LiTaO2 in P63/mmc
functional: r²SCANh
calculated least direct gap: 2.69 eV
density: 9.69 g/cm³
energy above competing phases: -34 meV/atom

HfZr4N4 in #12
functional: DFT (r2SCAN)
net magnetic moment: 0.00 μB/atom

Ga4SnSb2Te in #82
functional: DFT (r2SCAN)
formation energy: -0.21 eV/atom

WOI2Br in #136, temperature: 300
functional: r²SCAN+rVV10
lattice thermal conductivity along c at 300 K by the Boltzmann equation in r2SCAN: 19.62 W/(m K)